* hexagonal BaSn3O4 (space group P-62c): derived from a search for surface states (r2SCAN) surface-to-bulk band gap ratio (semilocal DFT) 100 %
* zincblende germanium carbide: derived from a search for surface states (r2SCAN) (remark: a learned potential puts a cut that couldn't be used 0.24 J/m² lower) surface-to-bulk band gap ratio (semilocal DFT) 19 %
* orthorhombic HfZr2N4 (space group Pnma): derived from a search for surface states (r2SCAN) (remark: may differ on a face or cut of like energy) surface-to-bulk band gap ratio (semilocal DFT) 100 %
* rhombohedral In3GaO6 (space group R-3): derived from a search for surface states (r2SCAN) (remark: may differ on a face or cut of like energy) surface-to-bulk band gap ratio (semilocal DFT) 49 %
* tetragonal yttrium pyrogermanate (space group P4_12_12): derived from a search for surface states (r2SCAN) surface-to-bulk band gap ratio (semilocal DFT) 89 %
* tetragonal Tl2MgSiSe4 (space group I-42m): derived from a search for surface states (r2SCAN+rVV10) surface-to-bulk band gap ratio (semilocal DFT) 100 %
* monoclinic LaCO (space group C2/m): derived from a search for surface states (r2SCAN) (remark: may differ on a face or cut of like energy) surface-to-bulk band gap ratio (semilocal DFT) 95 %
* BaSrTi2O6 (space group P4/mmm): derived from a search for surface states (r2SCAN) (remark: may differ on a face or cut of like energy; the crystal distorts in a learned potential) surface-to-bulk band gap ratio (semilocal DFT) 41 %
* monoclinic Sr2P2Se6 (space group P2_1/c): derived from a search for surface states (r2SCAN+rVV10) (remark: may differ on a face or cut of like energy) surface-to-bulk band gap ratio (semilocal DFT) 95 %
* rhombohedral Ag3NSeO3 (space group R3c): derived from a search for surface states (r2SCAN) surface-to-bulk band gap ratio (semilocal DFT) 96 %
* tetragonal Cd5TeS4 (space group I-4m2): derived from a search for surface states (r2SCAN) (remark: may differ on a face or cut of like energy) surface-to-bulk band gap ratio (semilocal DFT) 82 %
* rock-salt BaO (space group Fm-3m): derived from a search for surface states (r2SCAN) surface-to-bulk band gap ratio (semilocal DFT) 100 %
* mullite-type Bi2Al4O9: derived from a search for surface states (r2SCAN) (remark: may differ on a face or cut of like energy) surface-to-bulk band gap ratio (semilocal DFT) 100 %
* chalcopyrite magnesium silicon phosphide (space group I-42d): derived from a search for surface states (r2SCAN+rVV10) (remark: may differ on a face or cut of like energy) surface-to-bulk band gap ratio (semilocal DFT) 90 %
* monoclinic Mg2GaSbN4 (space group Pc): derived from a search for surface states (r2SCAN+rVV10) surface-to-bulk band gap ratio (semilocal DFT) 84 %
* wurtzite indium(III) phosphide (space group P6_3mc): derived from a search for surface states (r2SCAN) (remark: may differ on a face or cut of like energy) surface-to-bulk band gap ratio (semilocal DFT) 100 %
* trigonal CaZn2As2 (space group P-3m1): derived from a search for surface states (r2SCAN) (remark: may differ on a face or cut of like energy) surface-to-bulk band gap ratio (semilocal DFT) 100 %
* monoclinic Be2Ge2AsP3 (space group C2): derived from a search for surface states (r2SCAN+rVV10) (remark: may differ on a face or cut of like energy) surface-to-bulk band gap ratio (semilocal DFT) 55 %
* rhombohedral Sn3WO6 (space group R-3): derived from a search for surface states (r2SCAN) (remark: a learned potential puts a cut that couldn't be used 0.21 J/m² lower) surface-to-bulk band gap ratio (semilocal DFT) 100 %
* tetragonal PbZrO4 (space group I4_1/a): derived from a search for surface states (r2SCAN) (remark: may differ on a face or cut of like energy) surface-to-bulk band gap ratio (semilocal DFT) 89 %
* triclinic Ag2HgSiTe3Se (space group P1): derived from a search for surface states (r2SCAN+rVV10) (remark: a learned potential puts a cut that couldn't be used 0.07 J/m² lower) surface-to-bulk band gap ratio (semilocal DFT) 90 %
* TiO(SO4) (space group Pnma): derived from a search for surface states (r2SCAN) surface-to-bulk band gap ratio (semilocal DFT) 90 %
* orthorhombic Sr3Sn2O7 (space group Cmcm): derived from a search for surface states (r2SCAN) (remark: the crystal distorts in a learned potential) surface-to-bulk band gap ratio (semilocal DFT) 95 %
* orthorhombic BaYCuTe3 (space group Cmcm): derived from a search for surface states (r2SCAN+rVV10) (remark: may differ on a face or cut of like energy) surface-to-bulk band gap ratio (semilocal DFT) 100 %